{"compound": "Ruddlesden-Popper Ba2ZrO4", "space_group": "I4/mmm", "method": "HSE06", "strength of the strongest infrared line in HSE06 [km/mol per formula unit]": 1897, "strength per volume of all the infrared lines in HSE06 [km/mol per Å³]": 63.21, "share of the strongest infrared line in the strength of all, in HSE06 [%]": 26, "highest vibration at Γ, without the longitudinal shift, in HSE06 [cm⁻¹]": 541}